Simulation summary

According to HISS, tetragonal Pb$_2$TiNbO$_6$ (lead titanium niobium oxide) in P4/mmm has a mean density of states in a window of roughly ±0.2 eV centred on E$_F$ of 0.198 states/eV per atom.

At the r2SCAN+rVV10 level, Sc2Hf3N4 in P-3m1 (remark: doubtful: the k-mesh, or the interpolation on it, may be too coarse) shows a mean density of states in a window of roughly ±0.2 eV centred on E$_F$ of 0.279 states/eV per atom.

According to PBEsol, hexagonal Nb-Zn compound Nb$_5$Zn in P-62m (lattice parameters set to Zr$_5$Zn values) has a mean density of states in a window of roughly ±0.2 eV centred on E$_F$ of 1.470 states/eV per atom.

According to r2SCAN+rVV10, tetragonal Ba-Mg-Zn compound BaMgZn in P4/nmm (remark: doubtful: the average over energy may be far from the value at the Fermi level itself, and can even change the other way) has a mean density of states in a window of roughly ±0.2 eV centred on E$_F$ of 0.768 states/eV per atom.

At the OFR2 level, VMoNbC3 in Imm2 shows a mean density of states in a window of roughly ±0.2 eV centred on E$_F$ of 0.547 states/eV per atom.

At the optB86b-vdW level, Ru2RhAl in P2/m shows a mean density of states in a window of roughly ±0.2 eV centred on E$_F$ of 1.094 states/eV per atom and a Fermi velocity averaged over the Fermi surface of 3.304 10⁵ m/s.

At the HISS+SOC level, monoclinic BaPtAs$_2$ (barium platinum arsenide) in P2/m shows a mean density of states in a window of roughly ±0.2 eV centred on E$_F$ of 0.076 states/eV per atom.

According to BEEF-vdW, cubic Cu-Li compound CuLi in Pm-3m (lattice parameters set to PdLi values) has a mean density of states in a window of roughly ±0.2 eV centred on E$_F$ of 0.297 states/eV per atom and a Fermi velocity averaged over the Fermi surface of 9.249 10⁵ m/s.

At the PBEsol level, D019 WIr3 in P63/mmc (remark: doubtful) shows a mean density of states in a window of roughly ±0.2 eV centred on E$_F$ of 0.592 states/eV per atom.

At the HISS level, MgAgZn2 in P4/mmm (on the lattice of MgPdZn2) shows a mean density of states in a window of roughly ±0.2 eV centred on E$_F$ of 0.239 states/eV per atom and a Fermi velocity averaged over the Fermi surface of 13.23 10⁵ m/s.

At the HSE06 level, cubic Sc-Zr-Ga compound ScZrGa$_4$ in F-43m shows a mean density of states in a window of roughly ±0.2 eV centred on E$_F$ of 0.320 states/eV per atom, an isotropic shear modulus μ (Hill approximation) of 78.95 GPa, a Hill Young's modulus E$_H$ of 190.1 GPa, an elastic tensor component C$_{11}$ of 223.6 GPa, an elastic tensor component C$_{12}$ of 48.68 GPa and an elastic tensor component C$_{44}$ of 73.73 GPa.

According to r2SCAN, In4AlPSb4 in R3m (on the lattice of Ga4AlPSb4) has a mean density of states in a window of roughly ±0.2 eV centred on E$_F$ of 0.022 states/eV per atom.